{"compound": "Pt₃Ta₅Si₈", "space_group": "Pm, No. 6", "method": "PET-OMAD-S (machine-learned potential)", "volume [Å³/atom]": 14.9}